First-principles data

At the r2SCAN+rVV10 level, Mn_3 on graphene (most stable flat-lying geometry) (remark: its magnetic state differs between methods; the flat form isn't level) shows a shortest Mn-Mn distance within the cluster of 2.57 Å, a shortest distance to a surface C atom of 2.29 Å, a net Bader charge on the cluster of 1.05 e, a net Hirshfeld spin moment on the cluster of 5.8 μB and an adhesion energy against the free cluster frozen in this shape (positive if bound) of 1.12 eV. According to TASK, a near-interfacial V_Si center in a HfO<sub>2</sub>-on-Si(001) stack (on the Si side, 3.1 Å from interface 1 (HfO<sub>2</sub> on the top (001) face of Si), site with 4 Si nearest neighbors) (remark: one site in one model; shallow levels aren't counted; includes a wider rearrangement of the stack; the carrier is trapped on other atoms nearby) has a stable charge with the Fermi level at the VBM of Si of 2 e and a stable charge with the Fermi level at the CBM of Si of -2 e.